Calculations on the band of the Si-O stretch of O bonded to C and Si (mixed with the symmetric Si-C stretch of CH3 bonded to Si; one mode per cell) at the reacting site after the step O-H* + SiMe3(OEt) → O-SiMe2(OEt)* + CH4 on OH-terminated α-cristobalite SiO2(101) with 4.9 single Si-OH groups per nm² (supercell cross-section 1.6 nm²) with rev-vdW-DF2 (remark: such values missed their lab check in r2SCAN+rVV10; the product may have lower forms) yield a harmonic vibrational wavenumber ν̃ of 721 cm-1.